According to r2SCAN+U, WBO4 (No. 141) has a compression modulus of 277 GPa. According to G0W0 from r2SCAN, Ir4Si3As (No. 6) (start: r²SCAN) has a hot-electron lifetime at 2 eV (G0W0) of 14.6 fs, an electron IMFP at 2 eV (G0W0) of 5.2 nm, an inelastic lifetime τ of 2 eV holes in the G0W0 approximation of 5.6 fs, a hole IMFP at 2 eV (G0W0) of 1.5 nm and an electron IMFP at 5 eV (G0W0) of 1.9 nm. According to r²SCAN, beta-lutetium orthoborate has an aa component of the lattice thermal conductivity tensor at 300 K (BTE with r2SCAN force constants) of 8.61 W/(m·K), a lattice thermal conductivity along the b axis at 300 K (BTE, r2SCAN) of 8.61 W/(m·K), a lattice thermal conductivity along [001] at 300 K obtained by solving the BTE with r2SCAN force constants of 9.40 W/(m·K), a phonon MFP at 50% of cumulative κL at 300 K from the Boltzmann transport equation with r2SCAN of 51.5 nm, an average LTC at 300 K excluding isotope scattering, from r2SCAN Boltzmann transport calculations of 9.00 W/(m·K) and a τ_4ph⁻¹/τ_tot⁻¹ for heat-carrying modes (r2SCAN-BTE, T = 300 K) of 5.0 %. At the G0W0 from r2SCAN (with r2SCAN's spin-orbit coupling added) level, Sr3Au2Al2O5 (I213) shows a minimum vertical band gap from one-shot GW with spin-orbit coupling of 2.95 eV and a calculated energy difference between the lowest direct and fundamental quasiparticle gaps (G₀W₀ including spin–orbit coupling) of 0.08 eV. According to r²SCAN, the (110) surface plane of OsSi2 (osmium disilicide) (No. 64) has a surface energy per unit area of 1.68 J/m2. At the HSE level, ZrSn2O6 (No. 162) shows a calculated energy gap of 5.02 eV. At the r2SCAN+rVV10 level, Nd2BiTe4 (Imma) (remark: 4f moments left out) shows a net magnetic moment μ of 0.00 Bohr magnetons per atom. Measurements on ThO2 (Fm-3m) find a density of 10.05 g/cm³ (face-centred cubic, calculated from lattice constant). According to r2SCAN+U, ThO2 (Fm-3m) has a theoretical density of 9.98 g/cm^3. According to r²SCAN, BeW6O12 (No. 148) has a formation energy from the elements of -2.12 eV/atom. At the r2SCAN+rVV10 level, CuMg2AlTe4 (No. 82) shows a net magnetic moment μ of 0.00 Bohr magnetons per atom. At the r²SCAN level, ZnGa2O4 (zinc gallium oxide) (No. 148) shows a maximum directional lattice thermal conductivity at 300 K from the Boltzmann transport equation with r2SCAN of 11.77 W/(m·K). At the r2SCAN+U level, Ni3MoO6 (No. 146) shows a theoretical density of 5.96 g/cm^3 and an energy relative to the most stable decomposition products of 66 meV per atom. At the r2SCAN+rVV10 level, InAs2Se6(11-1) surface (No. 15) shows a surface energy per unit area of 0.16 J/m2. At the the Boltzmann equation for a metal (on r2SCAN's electron-phonon coupling, with PBEsol's spin-orbit correction) level, Y5Bi4S (No. 166) (spin-orbit: if heavy) shows a resistivity due to phonon scattering at 300 K, calculated with the r2SCAN functional and any correction for spin-orbit interaction of 79.30 μΩ·cm, a r2SCAN electron-phonon resistivity at 300 K in the lowest-resistivity direction, including any SOC correction of 64.34 μΩ·cm, a ρ_max/ρ_min over directions (r2SCAN, SOC-corrected where applicable) of 2.30, a r2SCAN electron mean free path at 300 K, including any spin-orbit correction of 6.6 nm, a Drude relaxation time at 300 K (r2SCAN, with any spin-orbit correction) of 10.5 fs and a ρ(300 K) for 8 nm × 8 nm wire (r2SCAN, SOC-corrected where applicable) of 98.1 μΩ·cm. According to r²SCAN, Bi3S4Cl (No. 11) has a static k value of 34.5. At the r2SCAN+U level, LiPtCrO4 (No. 91) shows a calculated minimum direct band gap of 2.23 eV.